First-principles data

ordered GaAs₀.₂₅P₀.₂₅Sb₀.₅ in #82, ε_[100] = +1%, uniaxial
functional: HSE06
volume: 25.1 Å3/atom

NbW₅ in #164
functional: LAK
volume: 16.8 Å3/atom

Hf₂RuRh in #225
functional: HSE06
lowest ω_opt(Γ) (< 0 if imaginary): 143.8 1/cm

ordered HgTe₀.₂₅S₀.₇₅ in #215
functional: SOGGA11
polycrystalline transverse sound velocity: 1.522 km s⁻¹
θD from the mean sound velocity: 160.9 K

HfTi₂S₅Se in #156
functional: HSE06+D3(BJ)
heat of formation: -1.60 eV atom⁻¹

ordered KLiSe₀.₅Te₀.₅ in #99, ε_[110] = +1.2%, uniaxial
functional: r2SCAN+D3(BJ)
remark: without LO-TO splitting
maximum zone-center phonon frequency (no LO-TO splitting): 356 1/cm

WAl3 in Pm-3m, on the lattice of TiAl3
functional: vdW-DF3-opt2
remark: without LO-TO splitting
maximum zone-center phonon frequency (no LO-TO splitting): 329 1/cm

Hf2AlSi2 in Immm, -0.8% biaxial strain in the (010) plane
functional: PBEsol
lowest ω_opt(Γ) (< 0 if imaginary): 91.57 1/cm